r²SCAN+rVV10 gives the reaction O-H* + Ru(tmm)(CO)3 → O-Ru(CO)3(tmm·H)* (Ru(tmm)(CO)3 = tricarbonyl(trimethylenemethane)ruthenium) at a full inhibitor layer of bis(dimethylamino)dimethylsilane (bound by SiMe2(NMe2)2 + H* → SiC4H12N* + C2H7N; 1.9 per nm²), less one molecule per cell, on non-crystalline RuO$_2$ skin on Ru(0001) carrying 3.8 OH groups per nm² (native oxide of ruthenium, modelled) (supercell area of 1.57 nm²) (remark: not checked against measurements; one patch of a glass that a learned potential made; other bonds change too) an energy change of reaction from isolated reactants to adsorbed products of -1.13 eV.

LAK on r²SCAN geometries gives an O atom (bonded to 3 In and 1 Zn; 2.99 Å from the defect) at interstitial H (charge -1; as a hydroxyl; nearest metals Ga at 2.3 Å, Zn at 2.5 Å, Ga at 2.6 Å, In at 2.8 Å and In at 2.8 Å) in amorphous mixed oxide of indium, gallium and zinc in the atomic proportions 3:2:1 (remark: such values missed their lab check; a learned potential made the glass; metals trap two of the electrons, and in HSE06 such forms are almost never as stable as charge +1; includes a lasting rearrangement of the glass) a ¹⁷O C_Q of -2.70 MHz.

DFT (r2SCAN) predicts that an O atom (bonded to 1 In and 2 Ga; to 1 In and 3 Ga without the defect; 2.06 Å from the defect) at an O vacancy holding two H (charge 0; as two H on metals; the missing O was bonded to 2 Ga and 1 Zn; nearest metals Ga at 1.9 Å, Zn at 2.1 Å, Ga at 2.5 Å, Ga at 3.1 Å and Zn at 3.4 Å) in amorphous InGaZnO$_4$ (remark: such values missed their lab check; a learned potential made the glass; the sign means little, as η is near 1) has a ¹⁷O C_Q of 3.67 MHz and a quadrupolar asymmetry parameter η$_Q$ of 0.97.

dielectric-dependent range-separated hybrid r²SCAN predicts that freestanding 1T-PtS$_2$ monolayer with one F adatom (remark: such values missed their lab check) has a charge-state transition level (+1/0) referenced to the VBM of 1.46 eV, a charge-state transition level (+1/0) under the CBM of 1.70 eV, a (+1/0) transition level referenced to vacuum of -5.81 eV, a charge-state transition level (0/−1) referenced to the VBM of 2.18 eV, a charge-state transition level (0/−1) under the CBM of 0.98 eV and a (0/-1) transition level referenced to vacuum of -5.09 eV.

ωB97M-V//r²SCAN+rVV10 gives the reaction O-SiH(NMe2)2* + OH → O-Si(NMe2)2(OH)* + H (ligand's substitution by a radical; following O-H* + SiH(NMe2)3 → O-SiH(NMe2)2* + HNMe2; the grafted Si is bonded to one O of the surface) on α-cristobalite SiO$_2$(101) surface with a single-silanol density of 4.9 nm⁻² (surface supercell of 1.63 nm²) (remark: not checked against measurements; a higher saddle may lie on the way; depends on whether the radical takes a hydrogen bond; the surface has already gained unpaired spins) a ΔE‡ (from the adsorbed state) of -0.07 eV.

rev-vdW-DF2//r²SCAN+rVV10 predicts that the reaction HF(g) → HF(surface, split or whole) on α-Al$_2$O$_3$(0001) following HF adsorption on the bare surface to θ = 5.1 nm⁻² (cell area 1.37 nm²) (remark: not checked against measurements; a rebuilt layer, which a real surface needn't reach) has a mean differential reaction energy over the range from zero to this coverage of -2.16 eV and an interval-averaged reaction energy (coverage from 2.9/nm² to the current coverage) of -2.09 eV.

ωB97M-V/SMD//B3LYP-D4 gives the solution-phase oxidation by HO$_2$⁻ of the Ge–Si linkage in GeH(GeH$_3$)(SiH$_3$)–SiH$_3$ (a cluster mimicking SiGe, with water as solvent) (with 3 more explicit water molecules and 1 mol dm⁻³ etchant, oxidation in more than one step, not the most favourable route found) (remark: this method missed its lab check; ωB97M-V's barriers for Ge and SiGe are far above those from measured etch rates) an overall free-energy barrier ΔG‡ (25 °C, largest climb from the reactants or any earlier minimum) of 46.8 kJ/mol.

transition-state theory on rev-vdW-DF2//r²SCAN+rVV10 gives the reaction O-[C3H9Si]* + MoO2Cl2 → O-MoOCl2(O[C3H9Si])* at a full inhibitor layer of (dimethylamino)trimethylsilane (bound by SiMe3(NMe2) + H* → SiC3H9* + C2H7N; 2.5 per nm²) on amorphous Si$_2$N$_2$O slab bearing NH$_2$ (1.7 nm⁻²), OH (3.4 nm⁻²) and NH (3.4 nm⁻²) (lateral cell area 1.18 nm², under 10 Pa of gas) (remark: not checked against measurements; its edge-sharing tetrahedra may be unusually reactive; one patch of a glass that a learned potential made; the product can fall back, so it assumes a further step that takes 1 s; the slab has a lower form; with estimated vibrations) a log10 of the net rate per site in s⁻¹ at 250 °C, ignoring competing reactions of -15.7, a log10 of the net rate per site in s⁻¹ at 400 °C, ignoring competing reactions of -14.1 and a log10 of the net rate per site in s⁻¹ at 550 °C, ignoring competing reactions of -14.2.

r²SCAN on r²SCAN+rVV10 geometries gives an N atom (in C2H6N; bonded to 2 C, and to 2 Ir of the surface) of the adsorbed product of the step Hf(NMe2)4 → Hf(NMe2)3* + NMe2* on Ir(111) (clean surface) (adsorption density 0.98 nm⁻²) (remark: the product may have lower forms) a ground-state q$_{Bader}$(N) of -1.02 e, a net Bader charge of the core-ionized nitrogen atom, core-hole charge included of -1.09 e and a gain in QTAIM electron population of the adsorbate due to the core hole (exaggerates the charge transfer) of 0.77.

HSE06//r²SCAN+rVV10 gives the removal of one surface atom as ZnCl2(g) on initially bare wurtzite ZnO(10-10), after replacing 6.0 O per nm² by 2 Cl each (1.34 nm² cell) (remark: not checked against measurements; an upper bound) an energy required for removal at the least strongly held site found, any ligands being taken from the surface of 1.92 eV.

r²SCAN+rVV10 gives HF/MgO(100) (8.5 molecules nm⁻² adsorbed on the clean surface) (cell area 1.41 nm²) (remark: a rebuilt layer, which a real surface needn't reach) a change in the vacuum level from the unmodified surface, with potentials aligned deep in the slab of 0.00 eV.

r²SCAN+rVV10 gives the reaction CoCp2 → C10H9Co* + H* (by C-H scission; CoCp2 = bis(cyclopentadienyl)cobalt) on bare Co(0001) slab (supercell area of 0.84 nm²) a d$_{TS}$(C–H) of the bond cleaved in the reaction of 1.46 angstrom and a lower bound on the imaginary frequency of the transition state of 853 cm⁻¹.

DFT (r2SCAN) predicts that germanium-doped P6₃mc GaN with 1.39% substitution on the nitrogen sublattice (6.1×10²⁰ dopant atoms/cm³) (periodically repeated neutral dopants, lattice constants fixed at the undoped r2SCAN values, no SOC) (remark: not checked against measurements) has a theoretical minority-spin in-gap impurity band centroid above the valence band edge of 1.04 eV, a theoretical lower edge of the minority-spin impurity band in the gap relative to the VBM of 0.80 eV, a theoretical upper edge of the minority-spin impurity band in the gap, measured from the valence band maximum of 1.21 eV, an electron filling of the in-gap impurity band (minority spin) of 67 %, a Ge-projected weight of the in-gap impurity band (minority spin) of 29 % and a projection of the spin-down (minority) in-gap impurity band onto the atoms adjacent to Ge of 25 %.

DFT (r2SCAN) gives a N vacancy at the coherent (111) twin boundary in boron nitride in F$\bar{4}$3m, #216 (rotational twin, charge state +1) (remark: not checked against measurements) a dopant segregation energy at the site closest to the fault plane, taken from the side of the polar fault with the lower dopant energy, negative values meaning segregation is favored of 0.177 eV and a dopant segregation energy at the most favorable site near the fault, taken from the side of the polar fault with the lower dopant energy, negative values meaning segregation is favored of 0.044 eV.

r²SCAN+rVV10 gives an isolated HfO$_2$(011) slab of 5 cation layers cleaved from the bulk polar orthorhombic Pmn21 phase (indexing cell: 3.4 × 5.1 × 3.8 Å, positive face: added F⁻, negative face: F replacing O, coverage per face: 1 per 43 Å² cell) (remark: not checked against measurements; it may have no barrier to the lower form; only metastable) an effective coordination number (ECN) in cation layer 1, counting from the positively polarised face of 5.9, an effective coordination number (ECN) in cation layer 2, counting from the positively polarised face of 6.5, an effective coordination number (ECN) in cation layer 3, counting from the positively polarised face of 6.7, an effective coordination number (ECN) in cation layer 4, counting from the positively polarised face of 6.8 and an effective coordination number (ECN) in cation layer 5, counting from the positively polarised face of 6.2.

transition-state theory on r²SCAN+rVV10 predicts that the reaction Hf(NEtMe)4 → Hf(NEtMe)3* + NEtMe* (Hf(NEtMe)4 = tetrakis(ethylmethylamido)hafnium) at a full inhibitor layer of acetylacetone (enol) (bound by Hacac → C5H7O2* + ½ H2; 2.7 per nm²), less one molecule per cell, on bare Cu(111) slab (lateral cell area 1.48 nm², under 10 Pa of gas) (remark: not checked against measurements; an unconfirmed saddle; the inhibitors move aside, over an unknown barrier; with estimated vibrations) has a log10 of the prefactor of the reaction from the adsorbed state in s⁻¹ at 250 °C of 10.9 and a log10 of the rate constant from the adsorbed state in s⁻¹ at 250 °C of -0.2.